When PbSb2O6-type SrSb2O6 (P-31m) (-2% uniaxial deformation along [0001]) is calculated with PBE+D3(BJ) (remark: doubtful), the hole effective mass (harmonic mean over directions) is 3.629 m_0.

We ran PBE on orthorhombic ordered Ba0.5Sr0.5ZrO3 (Amm2) (+4.5% biaxial strain parallel to (001)) (remark: doubtful) and found that its hole effective mass (harmonic mean over directions) is 1.276 m_0.

We ran LDA on protoenstatite (MgSiO3) (-1.5% biaxial strain parallel to (010)) and found that its hole effective mass (harmonic mean over directions) is 2.422 m_0, its strain energy is 3.674 meV per atom and its ⟨σ∥⟩ (tension positive) is -3.554 GPa.

We ran LDA on LiNbO3 (C2/m) (-2.25% biaxial strain in the (010) plane, other dimensions held) and found that its hole effective mass (harmonic mean over directions) is 1.422 m_0.

When monoclinic BiSbO4 (P2_1/c) (-1.5% biaxial strain parallel to (001)) is calculated with PBE+D3(BJ), the hole effective mass (harmonic mean over directions) is 1.107 m_0.

When CuAu-ordered Ga0.5Al0.5As (P-4m2) (-1% biaxial strain parallel to (001)) is calculated with rSCAN, the hole effective mass (harmonic mean over directions) is 0.193 m_0, the strain energy is 2.418 meV per atom and the ⟨σ∥⟩ (tension positive) is -1.306 GPa.

We ran r²SCAN on NaNbS3 (R3c) and found that its hole effective mass (harmonic mean over directions) is 0.967 m_0.

When tetragonal WPb2TeO8 (I-4) (in the unit cell of Ba2WTeO8) is calculated with LAK, the hole effective mass (harmonic mean over directions) is 1.832 m_0.

We ran AM05 on trigonal AlIn2P2As (P3m1) and found that its hole effective mass (harmonic mean over directions) is 0.139 m_0.

We ran RPBE on zinc blende Si0.5Ge0.5 and found that its hole effective mass (harmonic mean over directions) is 0.131 m_0.

When tetragonal ordered W0.75Mo0.25O3 (I4mm) (+1% uniaxial deformation along [110]) is calculated with LDA (remark: doubtful), the hole effective mass (harmonic mean over directions) is 1.658 m_0.

We ran PBEsol on tetragonal ordered SrZr0.5Ti0.5O3 (I4/m) (remark: doubtful) and found that its hole effective mass (harmonic mean over directions) is 2.103 m_0.

We ran GFN1-xTB (tight binding) on rhombohedral GeSi13 (R3) and found that its hole effective mass (harmonic mean over directions) is 0.285 m_0, its Voigt–Reuss–Hill shear modulus is 45.80 GPa, its Young's modulus (Voigt–Reuss–Hill average) is 116.0 GPa, its elastic stiffness constant C11 is 150.4 GPa and its elastic stiffness constant C12 is 52.77 GPa.

When orthorhombic Na2GeO3 (Cmc2_1) (external pressure of 15 GPa) is calculated with PBEsol (remark: doubtful), the hole effective mass (harmonic mean over directions) is 2.900 m_0.

When tetragonal LaLuAl2O6 (lanthanum lutetium aluminum oxide) (P4/mmm) (external pressure of 2.5 GPa) is calculated with PBEsol (remark: doubtful), the hole effective mass (harmonic mean over directions) is 0.839 m_0.

When tetragonal Ba2CaWO6 (barium calcium tungsten oxide) (I4/m) (+2.4% biaxial strain parallel to (110)) is calculated with WC (remark: doubtful), the hole effective mass (harmonic mean over directions) is 4.851 m_0.

We ran PBEsol on monoclinic ordered Sn0.5Si0.5O2 (P2_1/c) (-1% uniaxial deformation along [100]) and found that its hole effective mass (harmonic mean over directions) is 1.419 m_0, its strain energy is 0.849 meV per atom and its stress along the uniaxial loading direction (positive for tension) is -2.484 GPa.

When orthorhombic ordered Cs0.5K0.5Cl (Cmcm) (in the unit cell of CsAgCl2) is calculated with SCAN, the hole effective mass (harmonic mean over directions) is 1.915 m_0.

When trigonal ordered K1.5Na0.5TeO3 (P-3) ((0001) biaxial strain, ε∥ = -3.6%, ε⊥ = 0) is calculated with PBE+D3(BJ), the hole effective mass (harmonic mean over directions) is 2.002 m_0.

We ran PBE on a nanosheet of ordered Hf0.75Ti0.25Se2 (uniaxial strain εyy = +1%, y in-plane and ⊥ shortest lattice vector) (remark: doubtful: the gap is so narrow that the bands may be inverted) and found that its hole effective mass (harmonic mean over directions) is 0.150 m_0.

We ran PBEsol on Sc4InN5 (C2/m) and found that its hole effective mass (harmonic mean over directions) is 0.527 m_0.

When trigonal ordered Cd0.25Zn0.75Te (P3m1) is calculated with LDA, the hole effective mass (harmonic mean over directions) is 0.205 m_0.

We ran PBE on monoclinic K2SiO3 (C2/c) (remark: doubtful) and found that its hole effective mass (harmonic mean over directions) is 3.608 m_0.

When Ba2OBr2 (Cmmm) is calculated with PBE (remark: doubtful), the hole effective mass (harmonic mean over directions) is 2.012 m_0.